GW (G0W0@PBE) predicts that SnGeSe2 [Pmn21] (+1.6% (010) biaxial strain) has a computed band-gap energy of 0.9 eV.
PBEsol predicts that ZnMn2Se4 [Fd-3m] (-1.5% biaxial strain in the (001) plane) has a computed band-gap energy of 0.0 eV.
LDA predicts that zinc silicon nitride [R3m] has a computed band-gap energy of 0.7 eV.
PBE predicts that a sheet of MoSSe has a computed band-gap energy of 1.5 eV.
r2SCAN gives Pb2ZrSnO6 [P4/mmm] a computed band-gap energy of 2.9 eV.
LDA gives SrCaNi5Zn5 [Cmm2] (ε_[100] = -3%, uniaxial) a computed band-gap energy of 0.0 eV.
HSE06@PBE gives W4Se7Te [P3m1] (+1% (0001) biaxial strain) a computed band-gap energy of 1.1 eV.
As measured, In2O3 (R-3c) has an optical gap of 3.7 eV (corundum (α)). HSE06@PBE gives rhombohedral diindium trioxide a computed band-gap energy of 2.7 eV.
HSE06 gives MgSb2TiS6 [R3] a computed band-gap energy of 1.3 eV.
In experiments on Pb0.5Sr0.5TiO3 (alloy), the optical gap is 3.55 eV (film). HSE03 gives SrPbTi2O6 [P4/mmm] (-1% (001) biaxial strain) a computed band-gap energy of 2.9 eV.
revTPSS gives Sn2GeSiO8 [Imm2] a computed band-gap energy of 1.7 eV.
HSE03 gives a two-dimensional structure of Sn3Se5S a computed band-gap energy of 1.3 eV.
PBE gives Hf5Al2C3 [R-3m] (P = 12 GPa) a computed band-gap energy of 0.0 eV.
r2SCAN+rVV10 predicts that WMoTe4 [P-6m2] has a computed band-gap energy of 0.9 eV.
PBE+D3(BJ) predicts that GeHg2SnO5 [P3m1] (P = 3 GPa) has a computed band-gap energy of 0.0 eV.
SCAN gives Li2ZnSnH8 [P-1] (P = 5 GPa) a computed band-gap energy of 1.8 eV.